BiSb₃S₆, nanosheet / DFT (LDA) (remark: doubtful) / ionization potential: 5.64 eV
GeBi₂Se₂Te₂, nanosheet / DFT (LDA) (remark: doubtful) / ionization potential: 5.98 eV
CrMoO6, sheet, -0.5% biaxial strain in its plane / DFT-r2SCAN (remark: doubtful) / ionization potential: 9.06 eV
GaAsP₂, nanosheet, uniaxial strain of +0.75% parallel to the shortest primitive vector / WC (remark: doubtful) / ionization potential: 5.56 eV
Bi₆SSe₄Te₄, nanosheet / WC (remark: doubtful) / ionization potential: 5.78 eV
SnS₂, nanosheet / DFT-PBE / ionization potential: 6.82 eV
InSe, nanosheet, both in-plane lattice constants changed by +1.5% / MS2 / ionization potential: 6.09 eV
Bi₂Se₃, nanosheet, both in-plane lattice constants changed by +1% / DFT-HSE06 / ionization potential: 6.48 eV
CoIrCl6, sheet, +0.75% biaxial strain in its plane / DFT-PBE / ionization potential: 6.34 eV
LiBr, sheet / vdW-DF / ionization potential: 7.20 eV
SbInSeTe2, sheet / DFT-r2SCAN (remark: doubtful) / ionization potential: 5.07 eV
GeTe, nanosheet / rVV10 / ionization potential: 4.49 eV